[r²SCAN on HSE06 geometries] beta-Si3N4 in P6_3/m, Ge_N, charge +2, spin 1/2, on the N site with 3 Si at a mean 1.73 Å, about C1 symmetry, nucleus: N with 3 Si at 1.70 to 1.75 Å, 2.83 Å from the atom with the most spin (remark: this charge is never the stable one; in a test radical the isotropic part was over 25% off the all-electron value): a_iso(¹⁴N) = 17.3 MHz, axial part b of the ¹⁴N hyperfine interaction (A∥ = a_iso + 2b) = 5.75 MHz